Computed values

With HSE06, we obtain for CuHg2InS3Te in P1 a CBM effective mass of 0.08 m_0.

With PBEsol, we obtain for CdF4Sr in Cmc21 a CBM effective mass of 0.58 m_0.

With rVV10, we obtain for ClFPtTe in P-1 (remark: doubtful) a CBM effective mass of 0.54 m_0.

With WC, we obtain for rock salt AgCl a CBM effective mass of 0.25 m_0. When it is measured, the electron mass is 0.43 m_e.

Calculations on CuInSe3Sr in P21/m with r2SCAN yield a CBM effective mass of 0.17 m_0.

With r2SCAN, we obtain for Cu2Al2SeSTe2 in C2 a CBM effective mass of 0.21 m_0.

Calculations on Ag3GaP2O8 in C2/m with PBEsol yield a CBM effective mass of 0.48 m_0.

Calculations on AuClRb2 in P4/mmm with PBEsol (remark: doubtful) yield a CBM effective mass of 0.35 m_0.

Calculations on CInOY in R-3m with HSE12 yield a CBM effective mass of 0.30 m_0.

With r2SCAN+SOC, we obtain for AlGaN4Sc2 in C2/m (remark: doubtful) a CBM effective mass of 0.46 m_0.

With PBEsol, we obtain for AuCaSbSr in F-43m a CBM effective mass of 0.13 m_0.

Calculations on ScGaN2 in R-3m with LDA yield a CBM effective mass of 0.33 m_0.

Calculations on CuGa3Sb2Se2 in P-4m2 with HSE06 yield a CBM effective mass of 0.04 m_0.

Calculations on Br2Cl2CsFr in P-1 with r2SCAN yield a CBM effective mass of 1.37 m_0.

Calculations on MgCdZn2S4 in I-42m with LDA yield a CBM effective mass of 0.17 m_0.

With HLE16, we obtain for CsCuMgSe2 in Cmme a CBM effective mass of 0.40 m_0.

Calculations on InScTe3 in Cmc21 with optB88-vdW yield a CBM effective mass of 0.47 m_0.

Calculations on InGa4Sb5 in I-4m2 with HISS yield a CBM effective mass of 0.05 m_0.

Calculations on Bi3SbS3Te3 in Pm with rVV10 yield a CBM effective mass of 0.22 m_0.

Calculations on Cs3LaS6Y2 in Cm with HSE06 (remark: doubtful) yield a CBM effective mass of 0.56 m_0.

With LDA, we obtain for CdCu2GeS3Se in Cm (remark: doubtful: the gap is so narrow that the bands may be inverted) a CBM effective mass of 0.06 m_0.

With r2SCAN, we obtain for CuS2SeSnY in Cc a CBM effective mass of 0.77 m_0.

Calculations on BeCd2Te4Zn in R3m with PBEsol yield a CBM effective mass of 0.10 m_0.

With GLLB-SC, we obtain for Ca2P2SSr2 in I4/mmm (remark: doubtful) a CBM effective mass of 0.42 m_0.